Calculated properties

r²SCAN predicts that MgGeP2 (P4_12_12) has a mean atomic volume of 23 A^3/atom.
r2SCAN+U predicts that Mg6VO8 (I4/mmm) has a G-modulus of 107 GPa and a Young modulus of 259 GPa.